Simulation summary

Crystal, Case, Method, Remark, Result
CH3C(CH2)CH2 on Cu(111), -, optB88-vdW//rev-vdW-DF2, the same calculation in rev-vdW-DF2 missed its lab check, formation energy relative to CH4(g) and H2(g) 3.37 eV
organosilica glass (SiCOH) with Si:CH3 = 3:2 (model composition Si27C18O45H54), "one NH3 molecule, at one cell's bottleneck, centred 1.74 Å from the nearest atom of the undisturbed glass, closest contact H to H 2.08 Å, at the transition state", r2SCAN+rVV10, "the glass is a bond-switching model; a lower path may be missing; the top is approximate, as no saddle converged", 7th largest harmonic wavenumber of the guest species with the host immobilized 360 1/cm; 8th largest harmonic wavenumber of the guest species with the host immobilized 280 1/cm; 9th largest harmonic wavenumber of the guest species with the host immobilized 190 1/cm; 10th largest harmonic wavenumber of the guest species with the host immobilized 150 1/cm; 11th largest harmonic wavenumber of the guest species with the host immobilized 140 1/cm
a-SiO2 (4.1 OH/nm²), "reaction [C4H9O3P]H* + Ru(EtCp)(dmpd) → [C4H9O3P]Ru(EtCp)* + Hdmpd (Ru(EtCp)(dmpd) = (2,4-dimethylpentadienyl)(ethylcyclopentadienyl)ruthenium) at a full inhibitor layer of butylphosphonic acid (bound by BuPO3H2 + OH* → PC4H10O3* + H2O; 3.4 per nm²), less one molecule per cell,, 1.45 nm² cell", ωB97M-V//r2SCAN+rVV10, not checked against measurements; one patch of a glass that a learned potential made; the slab has a lower form, "reaction energy before product desorption, relative to the separated reactants -1.21 eV; reaction energy including product desorption, relative to the separated reactants 0.55 eV"
"RuO4 adsorbed on TiN(111), with a full layer of NH in the places of the next N", "coverage 1.08 per nm², intact", rev-vdW-DF2, an idealized termination; a bond of the surface opens, d_min(O_ads-Ti_surf) 1.94 Å
a free-standing (011) film of 8 cation layers cut from polar orthorhombic (Pca21) HfO2, "polar axis c, at +1.5% biaxial strain, bare", PBEsol on r2SCAN+rVV10 geometries, not checked against measurements; it may have no barrier to the lower form; only metastable, vacuum level step across the film (positive-polarization side minus negative-polarization side) -1.56 eV
amorphous indium zinc oxide with an atomic In:Zn ratio of 1:1, "In atom (bonded to 6 O at 2.17 to 2.28 Å), defect-free, quenched sample 2", r2SCAN, "such values missed their lab check, which had only other elements; a learned potential made the glass", indium-115 quadrupolar coupling C_Q -141 MHz; electric field gradient asymmetry parameter 0.56
rutile TiO2 with 1 Si for Ti in 8 formula units, "(101) film clamped to the lattice of MoO2, space group P1, the ideal rutile cell's axes, single domain at 0 K and fixed strain", PBEsol, "the same calculation in r2SCAN+rVV10 missed its lab check; the cell is polar, so this may be a frozen ferroelectric's response; r2SCAN+rVV10 missed a lab check of how strain shifts anatase's soft mode; undoped rutile TiO2 comes out much too soft", induced OOP polarization at 1 MV/cm (dielectrically softer sense) 5.30 μC/cm2; dielectric energy storage density under 1 MV/cm perpendicular to the film for the softer field sign 2.64 J/cm³
a-Ta2O5 (4.7 OH/nm²), "tricarbonyl(cycloheptatriene)molybdenum adsorbed, 1.27 nm² cell", transition-state theory on ωB97M-V//r2SCAN+rVV10, not checked against measurements; one patch of a glass that a learned potential made; the slab has a lower form, k_B T² d ln k_des/dT for molecular desorption at 250 °C 1.32 eV; log10 of the rate constant for non-dissociative desorption in s⁻¹ at 150 °C 3.0; log10 of the rate constant for non-dissociative desorption in s⁻¹ at 250 °C 6.0; log10 of the rate constant for non-dissociative desorption in s⁻¹ at 350 °C 8.1; log10 of the rate constant for non-dissociative desorption in s⁻¹ at 450 °C 9.5
gaseous MoCp2(OH), name: bis(cyclopentadienyl)(hydroxo)molybdenum, binary-encounter-Bethe (BEB) theory on Hartree-Fock orbitals with an ωB97M-V threshold, not checked against measurements; Hartree-Fock's electronic state may differ from DFT's, total cross section for ionization by electron impact at 50 eV 27.1 Å²; total cross section for ionization by electron impact at 70 eV 28.7 Å²; total cross section for ionization by electron impact at 100 eV 28.0 Å²; total cross section for ionization by electron impact at 200 eV 22.4 Å²; total cross section for ionization by electron impact at 500 eV 13.2 Å²; total cross section for ionization by electron impact at 1000 eV 8.04 Å²
bare a-Al2O3, "surface O atom (bonded to H and 2 Al; donating an H bond to F; 0.2 Å below the adsorbate-free surface's top heavy atom) beside reacted HF (split into F (on Al) and H (on O)), coverage 0.90 per nm²", r2SCAN on r2SCAN+rVV10 geometries, "one small patch, and a learned potential made the glass; other products may be lower", "Bader charge on O in the ground state -1.53 e; net Bader charge of the core-ionized oxygen atom, core-hole charge included -0.90 e"
dissociation step *COH → *OH + *C on the (10-15) facet of Ru, -, optB88-vdW//rev-vdW-DF2, the same calculation in rev-vdW-DF2 missed its lab check, forward activation barrier from the adsorbed reactant 0.34 eV
CHNC on the Si-terminated IrSi(011) surface (axes b < a < c), -, RPBE//rev-vdW-DF2, the same calculation in rev-vdW-DF2 missed its lab check, "ΔE_f (vs. CH4(g), NH3(g), H2(g)) 4.56 eV"
non-crystalline InGaZnO4 formed by cooling at 3 kelvin per picosecond, "O atom (bonded to 1 In and 3 Zn; 3.40 Å from the defect) at interstitial H (charge +1; as a hydroxyl; nearest metals Ga at 2.3 Å, Ga at 2.7 Å, In at 2.8 Å, Zn at 2.9 Å and In at 3.0 Å)", r2SCAN, "not checked against measurements; a learned potential made the glass; includes a lasting rearrangement of the glass; without the cell's charged background, about 0.2 eV higher per unit of positive charge; with the core hole its sign may differ", initial-state contribution to the O 1s binding energy shift from the average over O atoms in the defect-free film -0.04 eV; defect-induced initial-state shift in the O 1s binding energy of the same atom 0.14 eV
bare Mo(110) surface, "Hf atom (in C11H13Hf; bonded to H and 11 C, and to 3 Mo of the surface) of reacted HfCp2Me2 (split into C11H13Hf (on Mo) and CH3 (on Mo)), coverage 0.89 per nm²", RPBE ΔSCF on r2SCAN+rVV10 geometries, not checked against measurements; other products may be lower; less sure for a transition metal in a compound, "core-level Hf 4f7/2 binding-energy shift (relative to Hf bonded to 12 C in gaseous HfCp2Me2, after adding the adsorbate-free surface's work function) -1.01 eV"
the aqueous oxidation of the Si-As bond of Si(OH)3-AsH2 (a cluster model of arsenic-doped silicon) by peracetic acid, "3 further explicit waters, etchant at 1 mol/L, multistep oxidation", r2SCAN-D4/SMD//B3LYP-D4, "this method missed its lab check; the change with temperature is unreliable; B3LYP-D4 and ωB97M-V disagree, so the saddle may be misplaced", log10(k_Eyring/s⁻¹) per bond at 80 °C with 1 mol/L etchant 5.4
(110) facet of NiF2, "reaction NiCl* + F* → Ni vacancy + NiFCl(g) at a top Ni atom (originally bonded to 5 F), 1.20 nm² cell", rev-vdW-DF2//r2SCAN+rVV10, not checked against measurements; a state may be metastable; its electronic state is in doubt, energy to desorb the etch product 3.68 eV